DFT results

| crystal | symmetry | case | theory | remark | total spin moment per cell [μ_B] | largest single-site spin moment (m_max) [μ_B] |
|---|---|---|---|---|---|---|
| orthorhombic aluminum thiophosphate (AlPS4) | #23 | I substituting for S, I doping level: 6.25% | r2SCAN+D3(BJ) | doubtful | 0.333 | 0.085 |